Simulation summary

## Cu2O(100) with 5.6 bridging OH per nm² (a model of copper's native oxide) versus amorphous SiO2 with 4.1 OH per nm², initial uptake of HfCl4 after the inhibitor butylphosphonic acid (100 Pa; a full layer wherever it stays), precursor at 10 Pa
transition-state theory on r²SCAN+rVV10 (no better than guessing on published processes) results
remark: this method missed its lab check on sticking probabilities; first steps on ideal surfaces, not a film's selectivity; one patch of a glass that a learned potential made; the slab has a lower form; this approach missed its lab check on selectivity; uptake on SiO2 may be too high; uptake on oxidised Cu may be too low
log10 of the uptake rate on oxidised Cu over that on SiO2 (150 °C): -52.5
log10 of the uptake rate on oxidised Cu over that on SiO2 (250 °C): -43.2
log10 of the uptake rate on oxidised Cu over that on SiO2 (350 °C): -36.9